DFT results

* NaLiThF6 (space group P4_2nm, tetragonal): r²SCAN + spin-orbit coupling band gap Eg including spin-orbit coupling (r2SCAN) 7.26 eV
* AgCuFeF6 (space group C2/c): r²SCAN+U Vzz at the Fe nucleus 2.18 ×10²¹ V/m², quadrupole asymmetry parameter for iron 0.78
* α-LiAlH4 (space group P21/c): r²SCAN + spin-orbit coupling valence-band spin-splitting energy 0.00 meV, spin-splitting parameter α of the valence band 0.00 eV Å, conduction-band spin splitting Δc 0.00 meV, CB spin-splitting coefficient α 0.00 eV Å
* potassium hexabromopalladate (K2PdBr6) (space group Fm-3m, cubic): r²SCAN+rVV10 shifted to the HSE06 gap refractive index in the long-wavelength limit 2.37, high-frequency dielectric constant 5.62, n(589 nm) 3.13, photon energy hν at the 1 per micron onset of direct absorption 1.84 eV, computed blueshift of the absorption onset from the bandgap 0.65 eV, photon energy hν at the 10 per micron onset of direct absorption 2.09 eV